Calculated properties

rocksalt niobium monocarbide (space group Fm-3m) by MACE-MPA-0 (machine-learned potential) (remark: without LO-TO splitting) -> highest phonon wavenumber at q = 0 (without LO–TO splitting) 429 cm^-1; vs expt.: zone-centre TO phonon = 17 THz, or 567 cm⁻¹ (zone-centre optical mode, TO and LO not distinguished)
CoNiCu (space group I4mm) by EAM (force field) (remark: without LO-TO splitting) -> highest phonon wavenumber at q = 0 (without LO–TO splitting) 270 cm^-1
Mg2GeSiO6 (space group R3) by DFT-PBE (remark: without LO-TO splitting) -> highest phonon wavenumber at q = 0 (without LO–TO splitting) 712 cm^-1
B2 W0.5Mo0.5 by PET-OMat-S (machine-learned potential) (remark: without LO-TO splitting) -> highest phonon wavenumber at q = 0 (without LO–TO splitting) 176 cm^-1